Simulation summary

Task: estimate the ωB97M(2)//PBE0-D3(BJ) result for the gas-phase reaction WCl4(NH2)2 → WCl3(NH2)2 + Cl.
Answer: DH_298 (bond dissociation enthalpy) 210.9 kJ mol⁻¹

Task: estimate the ωB97M-V//ωB97X-D3(BJ) result for MoH2Cl2 → MoH2Cl + Cl (gas phase) (remark: not checked against measurements).
Answer: 0 K bond dissociation energy 3.95 eV

Task: estimate the LAK on r2SCAN geometries result for a Ga atom (bonded to 5 O; 3.12 Å from the defect) at interstitial H (charge -1; as a hydroxyl; nearest metals In at 2.6 Å, Zn at 2.6 Å, Ga at 2.7 Å, In at 2.7 Å and In at 2.7 Å) in amorphous InGaZnO4 (remark: such values missed their lab check; a learned potential made the glass; metals trap two of the electrons, and in HSE06 such forms are almost never as stable as charge +1).
Answer: ⁷¹Ga quadrupolar coupling constant C_Q 11.6 MHz

Q: What does RPBE give for Ti substituting for Co at the coincidence interface of Si-terminated CoSi2(111) with β-Si3N4(0001) (one solute atom per 0.49 nm², matched at 4:1 surface cells, rotated by 0°, Si3N4 strained by -1.2% and -1.2%) (remark: the same calculation in r2SCAN missed its lab check; an idealized interface, with no sites tried inside the Si3N4; the fracture surfaces are metastable)?
A: The Δ(2γ_int) per solute atom in the Rice-Wang model, solute on the CoSi2 fracture surface (negative = embrittling) is 0.02 eV.

Task: estimate the r2SCAN+rVV10 result for one NH3 molecule in a-Si:H with 10 at.% H (H12Si108 model) (at one cell's bottleneck, in a ring of 17 Si atoms, centred 0.81 Å from the nearest atom of the undisturbed glass, closest contact H to H 1.64 Å, at the transition state) (remark: a learned potential made the glass; for the intact gas, which may also react with the glass).
Answer: total Bader charge of the molecule -0.04 e, bond length (maximum over the molecule's bonds) 1.030 Å, maximum host-atom displacement 1.62 Å and deformation energy of the glass 1.63 eV

Task: estimate the rev-vdW-DF2 result for pseudomorphic V on bare cubic TaN(100) (remark: the same calculation in r2SCAN+rVV10 missed its lab check on wetting; depends on the slab's thickness, as the crystal is unstable; a soft, vacancy-free slab, unlike the real crystal; the slab's layers can slide, which moves energies by 0.2 eV).
Answer: energy per atom to add ML 1, referenced to strain-free bulk metal (negative if wetting) 0.59 eV, incremental formation energy per atom of layer 2 vs. unstrained bulk metal -0.62 eV and change in surface energy on adding the first monolayer, relative to the bulk metal 0.98 J m-2

Task: estimate the r2SCAN result for interstitial Ru in amorphous Ni50Zr50 (relaxed from the largest voids, mean over sites) (remark: this method missed its lab check; a learned potential made the glass; other atoms move most in some hops; some hops don't start from their lowest state; single hops understate the barrier to diffusion).
Answer: E_m of the easiest single hop 0.86 eV

Q: What does r2SCAN+rVV10 give for one Ni atom on free-standing pristine graphene sheet under 6% biaxial tension (remark: not checked against measurements)?
A: The barrier to cross the sheet from its landing position is 2.86 eV.